DFT results

1. methylated a-SiO$_2$ (SiOCH model) with 2.8 Si-CH$_3$ and 1.4 OH per nm², reaction C-H* + RuO4 → C-(RuO4·H)* at a full inhibitor layer of 1,3-dimethylimidazol-2-ylidene (bound by IMe + H* → C5H9N2*; 0.7 per nm²), 1.45 nm² cell: HSE06-D3(BJ)//r2SCAN+rVV10 (remark: not checked against measurements; an unconfirmed saddle; one patch of a glass that a learned potential made; the slab may have a lower form) transition-state level, with the zero of energy at the separated reactants 0.63 eV, transition-state energy relative to the adsorbed state 1.11 eV, increase in TS energy caused by the inhibitor, relative to the uninhibited surface, each at its best site 0.03 eV
2. amorphous Si$_3$N$_4$ with surface densities of 4.3 NH$_2$ and 4.3 NH per nm², reaction Mo(CO)6 → MoC6O6(NH2)* (in which the surface's Si-N bond parts, with what it took from the surface in brackets) at a full inhibitor layer of butanal (bound by butanal → C4H8O*; 0.9 per nm²), 1.16 nm² cell: HSE06-D3(BJ)//r2SCAN+rVV10 (remark: not checked against measurements; from a constrained structure, not a true saddle; its edge-sharing tetrahedra may be unusually reactive; one patch of a glass that a learned potential made; the slab has a lower form) transition-state level, with the zero of energy at the separated reactants 0.77 eV, transition-state energy relative to the adsorbed state 1.47 eV, increase in TS energy caused by the inhibitor, relative to the uninhibited surface, each at its best site -0.10 eV
3. amorphous Al$_2$O$_3$ with 7.2 OH/nm², reaction O-[C2H6ClSi]* + MoCl5 → O-MoCl4* + [C2H6ClSi]Cl at a full inhibitor layer of dichlorodimethylsilane (bound by SiMe2Cl2 + H* → SiC2H6Cl* + HCl; 3.6 per nm²), 1.11 nm² cell: rev-vdW-DF2//r2SCAN+rVV10 (remark: not checked against measurements; from a constrained structure, not a true saddle; one patch of a glass that a learned potential made; the slab has a lower form) transition-state level, with the zero of energy at the separated reactants 2.93 eV, transition-state energy relative to the adsorbed state 3.40 eV
4. bare Ru(0001) slab, reaction [C4H9S]* + AlMe3 → Me* + [C4H9S]AlMe2 (AlMe3 = trimethylaluminium) at a full inhibitor layer of butanethiol (bound by BuSH → C4H9S* + ½ H2; 5.7 per nm²), 1.57 nm² cell: rev-vdW-DF2//r2SCAN+rVV10 (remark: not checked against measurements; from a constrained structure, not a true saddle; the top may be a constrained point on the way into the layer) transition-state level, with the zero of energy at the separated reactants 1.75 eV
5. bare W(110) slab, reaction SiH3(NSi2H6) → SiH2(NSi2H6)* + H* at a full inhibitor layer of (dimethylamino)trimethylsilane (bound by SiMe3(NMe2) → SiC5H14N* + ½ H2; 2.0 per nm²), 1.48 nm² cell: optB88-vdW//r2SCAN+rVV10 (remark: not checked against measurements; the inhibitors move aside, over an unknown barrier) transition-state level, with the zero of energy at the separated reactants -2.38 eV, transition-state energy relative to the adsorbed state 0.01 eV, increase in TS energy caused by the inhibitor, relative to the uninhibited surface, each at its best site 2.98 eV, reaction energy from the separated reactants to the adsorbed products -2.72 eV